First-principles data

Compound & Symmetry & Functional & Mean atomic volume [Å^3/atom] \\
\hline
KBOS & Ima2 & r²SCAN+rVV10 & 21 \\